Formula	Symmetry	System	Theory	Remark	Result
zinc-blende GaAs	F-43m	Ru on Ga's site, charge +1, no free-carrier scattering, 1e20 defects/cm³	PBEsol (partly with r2SCAN force constants) + T-matrix and Boltzmann transport	the same calculation in r2SCAN missed its lab check on dopants that give free carriers; the defect's scattering is probably a little low; from a small supercell, whose images affect the defect strongly	mean phonon-defect scattering rate (0.5 THz) 0.013 ns⁻¹; mean phonon-defect scattering rate (1 THz) 0.23 ns⁻¹; mean phonon-defect scattering rate (1.5 THz) 2.8 ns⁻¹; mean phonon-defect scattering rate (2 THz) 15 ns⁻¹; mean phonon-defect scattering rate (3 THz) 36 ns⁻¹; mean phonon-defect scattering rate (4 THz) 14 ns⁻¹
GaP	-	Ga vacancy, 1E20 defects/cc, defect charge -3, free-carrier scattering off	PBEsol (partly with r2SCAN force constants) + T-matrix and Boltzmann transport	the same calculation in r2SCAN missed its lab check on dopants that give free carriers; the defect's scattering is probably a little low; the change in the bonds probably reaches beyond the atoms calculated; from a small supercell, whose images affect the defect strongly; a lower structure may have been missed; this charge state may not be the stable one	mean phonon-defect scattering rate (0.5 THz) 0.083 ns⁻¹; mean phonon-defect scattering rate (1 THz) 1.5 ns⁻¹; mean phonon-defect scattering rate (1.5 THz) 9.6 ns⁻¹; mean phonon-defect scattering rate (2 THz) 45 ns⁻¹; mean phonon-defect scattering rate (3 THz) 81 ns⁻¹
ZnInGaO4	R3m	Sn on Zn's site, ordered model, charge +2, no free-carrier scattering, 1e20 defects/cm³	PBEsol (partly with r2SCAN force constants) + T-matrix and Boltzmann transport	the same calculation in r2SCAN missed its lab check on dopants that give free carriers; the defect's scattering is probably a little low; the real, disordered material conducts heat much less well	mean phonon-defect scattering rate (0.5 THz) 0.017 ns⁻¹; mean phonon-defect scattering rate (1 THz) 0.28 ns⁻¹; mean phonon-defect scattering rate (1.5 THz) 1.7 ns⁻¹; mean phonon-defect scattering rate (2 THz) 10 ns⁻¹; mean phonon-defect scattering rate (3 THz) 47 ns⁻¹; mean phonon-defect scattering rate (4 THz) 37 ns⁻¹
zinc-blende InP	F-43m	N on P's site, neutral, 1e20 defects/cm³	PBEsol (partly with r2SCAN force constants) + T-matrix and Boltzmann transport	the same calculation in r2SCAN missed its lab check	mean phonon-defect scattering rate (0.5 THz) 0.0086 ns⁻¹; mean phonon-defect scattering rate (1 THz) 0.36 ns⁻¹; mean phonon-defect scattering rate (1.5 THz) 6.4 ns⁻¹; mean phonon-defect scattering rate (2 THz) 49 ns⁻¹; mean phonon-defect scattering rate (3 THz) 43 ns⁻¹